First-principles data

| Crystal | Space group | System | Functional | Remark | Result |
|---|---|---|---|---|---|
| RuCu2Al3 | No. 123 | C_i⁰, 24-atom cell, chemical potentials of the pure elements | PBEsol | - | formation energy 2.85 eV |
| Ca4IrO6 | No. 167 | Cd_Ir, 1 out of 4 | r2SCAN+rVV10 | - | substitution energy 0.77 eV |
| Bi2In2Sb2Te9 | - | Sn_Bi in a sheet, 1 out of 4 | HSE06 | - | work function 5.06 eV |
| Ir2CoNi (100) surface | No. 119 | 7.2 Å thick film | HSEsol | doubtful: it includes the strain energy of another functional's geometry | surface energy 1.45 J/m² |
| PdNi2 | No. 164 | - | MEAM (force field) | - | volume 12.5 Å³ per atom |
| TiVO3 | No. 155 | v_V⁰, supercell of 40 atoms | r²SCAN | not the ground state | density of states within about 0.4 eV of the Fermi level 0.340 states/eV per atom; spin polarisation near the Fermi level 27.61 %; net spin moment of the cell 16.95 μB; largest spin moment on one atom 1.856 μB |
| Fe5O8 (110) surface | No. 12 | 14.3 Å thick film | HSE06 | doubtful: the run may have ended in a false, metastable or unconverged electronic or spin state | theoretical band gap 0.00 eV |
| triclinic ruthenium tetraphosphide | - | - | MGGAC | - | median energy of the optical transitions 4.909 eV |
| SrMg2Ag2Sn2 | No. 166 | Sr_Mg⁰, supercell of 28 atoms | r²SCAN | doubtful: this method may have relaxed the cell to another structure than the given one | density of states within about 0.4 eV of the Fermi level 0.205 states/eV per atom |
| ordered NbW0.5Mo0.5 | No. 123 | W_Mo⁰, supercell of 32 atoms | rev-vdW-DF2 | - | density of states within about 0.4 eV of the Fermi level 0.645 states/eV per atom |
| CaCo2BP | No. 107 | Pd_Co, 1 out of 10 | optPBE-vdW | - | density of states within about 0.4 eV of the Fermi level 0.456 states/eV per atom |
| HfSnSi2O8 | No. 65 | - | DD-r2SCANH | - | theoretical widest gap near the Fermi level 5.969 eV; theoretical gap between filled and empty levels 5.969 eV |